Simulation summary

We ran PBEsol on ordered Hf0.25Zr0.75IrSb in P-42m and found that its transverse elastic wave velocity in the polycrystal is 2.389 km/s and its elastic Debye temperature θ_D is 287.6 K.

When the (11-20) surface of Hf2InC in R3m (8.2 Å film) is calculated with HSE12s (remark: doubtful: it includes the strain energy of another functional's geometry), the surface energy σ is 2.36 J/m^2.

We ran HISS on a sheet of Sn2Se3 in R-3m (2 layers) and found that its density of states within about 0.2 eV of the Fermi energy is 0.268 states/eV per atom.

When AsClSe in P3m1 is calculated with rVV10, the K_0 is 33 GPa.

When PdPtSi2 in Pmn21 is calculated with HSE06, the calculated energy band gap is 0.00 eV.

We ran PBEsol on Cu replacing Ru (CuRu) in RhRu3 in P63/mmc (1 of 18 replaced) and found that its ΔE_sub is 0.69 eV.

We ran r2SCAN on Ca2GaSr in P4/mmm and found that its density of states within about 0.2 eV of the Fermi energy is 0.889 states/eV per atom and its Fermi velocity averaged over the Fermi surface is 3.859 10⁵ m/s.

When TaCu2Al in P4mm is calculated with r2SCAN, the formation energy from the elements is -0.15 eV atom⁻¹.

We ran r2SCAN on the (10-10) surface of ScPtSn in P63mc (7.8 Å film) and found that its average nearest-neighbor distance is 2.688 Å, its geometric slab thickness excluding atomic radii is 6.726 Å and its smallest interatomic separation is 2.629 Å.

When Co2Fe3Ni5 in P2/m is calculated with PBEsol, the density is 9.041 g/cm³, the average nearest-neighbor distance is 2.443 Å, the unit-cell parameter a is 6.043 Å, the unit-cell edge length b is 2.451 Å, the lattice parameter c is 7.497 Å and the ∠(a, c) of the conventional cell is 106.8 °.

When a Pd7V5(100) slab in C2/m (8.1-Å-thick slab) is calculated with LDA (remark: doubtful: it includes the strain energy of another functional's geometry), the surface energy σ is 2.73 J/m^2.

When AlPdPt2Ti3Zn2 in Amm2 is calculated with MACE-MPA-0 (machine-learned potential), the min. optical phonon freq. at Γ (imag. as negative) is 65.57 cm⁻¹.